Simulation summary

| Crystal | Functional | Bulk modulus K [GPa] |
|---|---|---|
| cubic SrSnO₃ | DFT (PBEsol) | 157 |